DFT results

At the RPBE + transition-state theory with r²SCAN vibrations level, the surface vacancy V_Si on Mo/Si-terminated MoSi2(103) (C11b structure) (bulk-terminated surface) (remark: the same calculation in r2SCAN missed its lab check on pure metals' adatoms; this ideal face wouldn't be stable in equilibrium; may not be converged with the cell's size) shows a log10 surface mass diffusivity δD [cm³/s], stoichiometric crystal, across [010], 100 °C of -48.7, a log10 surface mass diffusivity δD [cm³/s], stoichiometric crystal, across [010], 300 °C of -34.8 and a log10 surface mass diffusivity δD [cm³/s], stoichiometric crystal, across [010], 400 °C of -30.9.

At the PBEsol + transition-state theory with r²SCAN vibrations level, the W adatom on Si-terminated C11b WSi2(112) (top atoms shifted to the lowest form found in the cut's own cell) (remark: the same calculation in r2SCAN missed its lab check on pure metals' adatoms; its lowest form is W on Si's site plus Si adatom; a lower path may exist; may depend on the cell's size; this form of the face wouldn't be stable in equilibrium; may not be converged with the cell's size) shows a log10 surface mass diffusivity δD [cm³/s], stoichiometric crystal, across [11-1], 100 °C of -58.3, a log10 surface mass diffusivity δD [cm³/s], stoichiometric crystal, across [11-1], 300 °C of -40.6 and a log10 surface mass diffusivity δD [cm³/s], stoichiometric crystal, across [11-1], 400 °C of -35.7.